Simulation summary

[PBE] Ti3Sn intermetallic (space group Fm-3m, no. 225): volume per atom = 18.2 Å^3/atom
[r2SCAN] MnPtCoPd intermetallic (space group P4mm, no. 99) (remark: not the ground state; doubtful: it includes the strain energy of another functional's geometry): formation energy from the elements = -0.27 eV/atom